We ran PBEsol on ordered Cd0.4Zn0.6Se0.2S0.2Te0.6 (space group Cm) (Cm chemical order, 56% hetero-pairs) and found that its V/N is 27 Å³ per atom. We ran r2SCAN on hafnium(II) oxide (space group I41md) and found that its V/N is 12 Å³ per atom. When α-cristobalite germanium(IV) oxide (-1.6% strain applied along the [110] axis) is calculated with HSE06, the theoretical electronic band gap is 5.3 eV. When unstrained GeO2 (amorphous) is measured, the optical gap is 5.6 eV (absorption edge, fused glass). We ran AM05 on V3Co2Pt (space group P4/mmm) (in the V3Rh2Pt lattice) and found that its average DOS within approximately ±0.2 eV of the Fermi level is 1.222 states/eV per atom. We ran r2SCAN+rVV10 on InGaS3 (space group R3m) and found that its V/N is 21 Å³ per atom. We ran PBEsol on ScTiNi (space group Pnma) and found that its Debye temperature ΘD from the average sound velocity is 369.1 K. We ran r2SCAN on praseodymium oxysulphide (space group P-3m1) and found that its V/N is 19 Å³ per atom. We ran r2SCAN on AgC5N6H3 (space group P21/c) and found that its longest H–neighbour distance in the first coordination sphere is 1.085 Å. We ran LDA on CuAsSeTe (space group R-3m) (remark: doubtful: it includes the strain energy of another functional's geometry) and found that its formation energy per atom is 0.1 eV/atom. When HfNi2Si2 (space group I4/mmm) (-1% strain applied along the [110] axis) is calculated with r2SCAN, the ⟨ε⊥⟩ is 0.290 %. We ran rev-vdW-DF2 on Te2O3F2 (space group P-1) (+1.2% uniaxial strain along [100]) and found that its theoretical minimum vertical band gap is 3.236 eV. We ran r2SCAN on Nb3Co2NiSi3 (space group P3m1) and found that its calculated density is 6.603 g/cm3, its mean NN distance is 2.399 Å, its unit cell dimension a is 3.854 Å, its unit-cell parameter c is 10.55 Å and its mean radius of the first coordination shell around the niobium site is 2.676 Å.